According to DFT (r2SCAN), one additional F atom incorporated in an amorphous Ti42Si8N50 matrix (lowest-energy site, averaged over cells) (remark: a most stable site has a host atom moved to another place, and a lower one may have been missed; a learned potential made the glass) has a distance from F to the nearest host atom of 2.07 Å and a coordination number of F of 3.7.